We ran r2SCAN+rVV10 on the reaction Nb-O + CH3OH → Nb-OCH3 + H-O of one molecule with one Nb-O bond in amorphous Nb2O5 (at one 2.05 Å bond picked for a low transition state, with the attacked Nb bonded to 6 O, and the leaving O to 2 Nb at an angle of 135° to the bond, in the product) (remark: a learned potential made the glass; the attacked bond doesn't fully break) and found that its net charge on the attacked Nb by Bader partitioning is 2.89 e, its partial charge (Bader) on the leaving O is -1.23 e, its Bader charge of the oxygen from the molecule is -1.12 e and its partial charge (Bader) on the transferred H is 0.64 e.